DFT results

At the PET-OMat-S (machine-learned potential) level, Pd8Zn2Sb (C2/m) shows a G_Hill of 38.54 GPa, a polycrystalline Young's modulus (Hill) of 106.0 GPa, a Poisson's ratio (Voigt–Reuss–Hill average) of 0.375, a longitudinal sound speed in the polycrystalline material of 4.245 km/s, a transverse acoustic velocity vT in polycrystalline form of 1.898 km/s and a θD from the mean sound velocity of 255.3 K. According to DFT-PBEsol, LaCdPS (#166) has a G_Hill of 28.54 GPa, a polycrystalline Young's modulus (Hill) of 74.85 GPa, a C11 of 106.5 GPa, a C12 of 54.70 GPa and a C13 of 44.25 GPa.